Task: estimate the CCSD(T)//ωB97X-D3(BJ) result for the gas-phase dissociation AlH(OiPr) → AlH + OiPr (remark: not checked against measurements).
Answer: bond dissociation energy at 0 K 3.53 eV

Task: estimate the LDA on r²SCAN geometries result for the antiphase boundary on (110) in BAs (F-43m) (after sliding sideways from the ideal structure, with 10×10²⁰ free holes per cm³) (remark: not checked against measurements).
Answer: fault energy 291 mJ/m²

Q: What does transition-state theory on optB88-vdW//r²SCAN+rVV10 give for pentakis(dimethylamido)tantalum adsorbed on a full inhibitor layer of acetylacetone (enol) (bound by Hacac → C5H7O2* + ½ H2; 2.7 per nm²) on bare W(110) (1.48 nm² cell, gas at 10 Pa) (remark: not checked against measurements; with estimated vibrations)?
A: The log10 of the equilibrium fractional coverage by the intact molecule, ignoring reactions (250 °C) is -7.1.

Task: estimate the PBE0-D3(BJ)//ωB97X-D3(BJ) result for the electron-induced dipolar dissociation of gaseous ZnH(CF₃) into ZnH⁺ and CF₃⁻ (remark: not checked against measurements).
Answer: thermochemical threshold energy at 0 K 9.39 eV

Q: What does r²SCAN-D4//PBE0-D3(BJ) give for the gas-phase reaction NiCl2(PMe3)2 → NiCl2(PMe3) + PMe3 (remark: this method missed its lab check; a ground state's spin is unsure)?
A: The bond dissociation enthalpy at 298 K is 151.4 kJ/mol.

Q: What does rev-vdW-DF2 give for O₂* dissociation to 2 O* on acac/Ru(0001) at 1.9 acac/nm² (1.59 nm² cell, acac: acetylacetonate) (remark: not checked against measurements; an adsorbed state may be short-lived)?
A: The reaction energy (each species adsorbed separately) is -3.15 eV.

Q: What does scalar-relativistic r²SCAN give for an isolated neutral Al–Zn atom pair (for the lowest state found, signed by the polarity of the zinc end)?
A: The dipole moment (0.2 Å apart) is 0.08 D, the dipole moment (0.25 Å apart) is -4.85 D, the dipole moment (0.3 Å apart) is -4.24 D, the dipole moment (0.35 Å apart) is -1.75 D, the dipole moment (0.4 Å apart) is 0.54 D and the dipole moment (0.45 Å apart) is 1.43 D.

Task: estimate the HSE06 on r²SCAN+rVV10 geometries result for Gd-substituted wurtzite Al₀.₈₃Sc₀.₁₇N (2.08% cation-site substitution) (zero stress, single Al₃₉Sc₈GdN₄₈ SQS, lowest-energy unconstrained switching path found, 48 f.u. reversed) (remark: 4f levels left out).
Answer: calculated band gap (at the transition state) 4.35 eV